{"formula": "Li4SiGeTe6", "sg": "Pmm2", "case": "m/n superlattice, m = 1, n = 1", "xc": "GGA-PBEsol", "ΔHf [eV atom⁻¹]": -0.46}
{"formula": "wurtzite-derived Mg2SbN3", "sg": "Cmc2_1", "xc": "HSE", "calculated energy band gap [eV]": 2.75}
{"formula": "WNiRh", "sg": "Amm2", "case": "m/n superlattice, m = 1, n = 1", "xc": "r²SCAN", "density [g cm⁻³]": 14.30, "nearest-neighbor distance averaged over all atoms [Å]": 2.618, "a [Å]": 4.261, "unit cell dimension b [Å]": 2.709, "cell parameter along the c axis [Å]": 13.89, "average distance from Rh to its 12 nearest neighbors [Å]": 2.677}
{"formula": "Ba3GeO", "sg": "Pm-3m", "xc": "SOGGA", "ΔHf [eV atom⁻¹]": -1.35}
{"formula": "MoCoRhGa", "sg": "P4/mmm", "case": "2 + 2 superlattice", "xc": "PET-OMat-S (machine-learned potential)", "B0 [GPa]": 198}
{"formula": "beta-RbCuC2", "xc": "HSE06+BSE", "remark": "doubtful: the k-mesh, or the interpolation on it, may be too coarse", "binding energy of the lowest Q = 0 exciton [eV]": 0.925, "first bright exciton energy EX [eV]": 2.425, "strong-absorption onset (α = 10 μm⁻¹) [eV]": 2.241}
{"formula": "PbZnSeTe", "case": "nanosheet, double layer, 180° relative rotation, Se facing a hollow of the other layer", "xc": "HISS", "remark": "doubtful", "ionization energy [eV]": 6.03}
{"formula": "A15 Nb3Si", "xc": "MACE-MPA-0 (machine-learned potential)", "ΔHf [eV atom⁻¹]": -0.39}